First-principles data

near-interface Ge dangling bond (back bonds: 2 Ge, 1 O) in GeO₂ on Ge(001), 0.9 Å into the Ge from interface 1, total charge 0, reaction: Ge• + NH3 → Ge-NH2 + H / DFT (r2SCAN) (remark: one path at one site in one model; the bonds that change differ from those named; the released atom ends up bonded, not free; not checked against measurements) / ΔEIS vs. DB⁰ + NH₃(g) -0.80 eV / energy at the top of the minimum-energy path relative to the unreacted neutral dangling bond and isolated NH₃ 0.80 eV / final-state energy on the reaction path, measured from the unreacted neutral dangling bond and isolated NH₃ 0.62 eV